Simulation summary

crystal  symmetry  case  functional  remark  result
rhombohedral Co$_{3}$Ti  R$\bar{3}$m  on the lattice of WCo3  PBEsol  -  magnetic moment 0.66 μB per atom
rhombohedral MgP$_{2}$Sn$_{2}$  R$\bar{3}$m  -  r²SCAN+D3(BJ)  doubtful: it includes the strain energy of another functional's geometry  formation energy -0.27 eV per atom